[r²SCANh] ClF32K15N16O16 in Cm: V/N = 16.0 A^3/atom
[RPBE] (11-21) hexagonal GePd2 surface in P-62m: adsorption energy of atomic carbon at the GGA-RPBE level = 3.36 eV, CH3 adsorption energy (RPBE) = 0.89 eV, difference in adsorption energy (C minus CH3) calculated with the RPBE functional = 2.47 eV